DFT results

## cubic TaNiSr<sub>2</sub>O<sub>6</sub> in Fm-3m, ferromagnetic (001) planes stacked antiferromagnetically
DFT-PBEsol results
density of states within about 0.4 eV of the Fermi energy: 0.174 states/eV per atom
largest on-site spin moment: 0.800 μ_B
total energy minus that of the run with ferromagnetic starting moments: -1.27 meV per Ni atom

## trigonal VZr<sub>2</sub>Hf<sub>3</sub>N<sub>6</sub> in P3m1
DFT-PBEsol results
density of states within about 0.4 eV of the Fermi energy: 0.406 states/eV per atom

## trigonal W<sub>3</sub>NbSe<sub>6</sub>Te<sub>2</sub> in P3m1
r2SCAN+D3(BJ) results
density of states within about 0.4 eV of the Fermi energy: 0.254 states/eV per atom

## orthorhombic Cu<sub>2</sub>Ta in Fmmm
DFT-PBEsol results
remark: doubtful: it relaxed to a cell whose proportions differ from the given one's by over 8%
density of states within about 0.4 eV of the Fermi energy: 0.723 states/eV per atom

## trigonal Hf<sub>2</sub>NbCr<sub>3</sub>N<sub>6</sub> in P3m1
DFT-PBEsol results
density of states within about 0.4 eV of the Fermi energy: 0.402 states/eV per atom
spin polarization P close to the Fermi level: 14.17 %
largest on-site spin moment: 2.424 μ_B

## Zr8Fe3Pt in C222
DFT (LDA) results
density of states within about 0.4 eV of the Fermi energy: 1.108 states/eV per atom

## trigonal Mo<sub>3</sub>TiS<sub>2</sub>Te<sub>6</sub> in P3m1, at 4.5 GPa
MVS results
density of states within about 0.4 eV of the Fermi energy: 0.260 states/eV per atom

## Cu6BiSbSe8 in Amm2, +3.6% biaxial strain in the (001) plane, other dimensions held
DFT-r2SCAN results
remark: doubtful: the average over energy may be far from the value at the Fermi level itself, and can even change the other way
density of states within about 0.4 eV of the Fermi energy: 0.619 states/eV per atom

## TaNb2WTe8 in P-6m2
DFT-HSE06 results
density of states within about 0.4 eV of the Fermi energy: 0.465 states/eV per atom

## V5Rh6Ni in Immm, -3% uniaxial strain along [100]
DFT-r2SCAN results
density of states within about 0.4 eV of the Fermi energy: 0.940 states/eV per atom
E(ε) − E(0): 6.276 meV per atom
stress along the uniaxial loading direction (positive for tension): -4.765 GPa

## RuCrSb2 in Pmc21, spins up-up-down-down
DFT-PBEsol results
density of states within about 0.4 eV of the Fermi energy: 0.717 states/eV per atom
largest on-site spin moment: 2.572 μ_B

## orthorhombic Co<sub>6</sub>Mn<sub>5</sub>Ge in Immm
DFT-r2SCAN results
density of states within about 0.4 eV of the Fermi energy: 0.638 states/eV per atom
spin polarization P close to the Fermi level: 61.25 %
VRH shear modulus G: 121.5 GPa
aggregate Young's modulus Y (VRH): 304.9 GPa
largest on-site spin moment: 3.143 μ_B
Poisson's ratio (Hill): 0.254

## hexagonal Ag<sub>15</sub>Pt in P-6m2
optB88-vdW results
density of states within about 0.4 eV of the Fermi energy: 0.292 states/eV per atom

## Ti2NbCo6Ni3 in R3m
DFT-PBEsol results
density of states within about 0.4 eV of the Fermi energy: 1.124 states/eV per atom

## monoclinic ordered Ta<sub>0.5</sub>Nb<sub>0.5</sub>C in P2/m, P4/mmm atomic arrangement
DFT-PBEsol results
density of states within about 0.4 eV of the Fermi energy: 0.337 states/eV per atom
configurational energy (P2/m ordering taken as zero): 1.388 meV per atom

## TiMo3S6Te2 in P3m1, +1.6% biaxial strain in the (0001) plane, other dimensions held
HSE06+D3(BJ) results
density of states within about 0.4 eV of the Fermi energy: 0.155 states/eV per atom

## orthorhombic Sn<sub>2</sub>Pd<sub>5</sub>Ag<sub>5</sub> in Pmmm, Pmmm ordering, 67% unlike pairs
WC results
density of states within about 0.4 eV of the Fermi energy: 0.326 states/eV per atom

## tetragonal Mo<sub>3</sub>NbTa<sub>2</sub> in I4/mmm
DFT-r2SCAN results
density of states within about 0.4 eV of the Fermi energy: 0.744 states/eV per atom

## Sc6SnGeO4 in C2/m
r2SCAN+rVV10 results
density of states within about 0.4 eV of the Fermi energy: 0.441 states/eV per atom

## trigonal ordered TiSnS<sub>0.5</sub>Se<sub>3.5</sub> in P3m1
rev-vdW-DF2 results
density of states within about 0.4 eV of the Fermi energy: 0.588 states/eV per atom

## monoclinic ZrSc<sub>4</sub>S in C2/c
DFT-PBEsol results
density of states within about 0.4 eV of the Fermi energy: 1.035 states/eV per atom

## NbTiSn2Se8 in C2/m
DFT-PBEsol results
density of states within about 0.4 eV of the Fermi energy: 0.446 states/eV per atom

## monoclinic CoFeY<sub>2</sub>Ge<sub>4</sub> in C2, C2 atomic arrangement
DFT-HSE06 results
density of states within about 0.4 eV of the Fermi energy: 0.457 states/eV per atom

## orthorhombic In<sub>2</sub>Ni<sub>2</sub>Au<sub>7</sub> in Immm
DFT-PBEsol results
density of states within about 0.4 eV of the Fermi energy: 0.472 states/eV per atom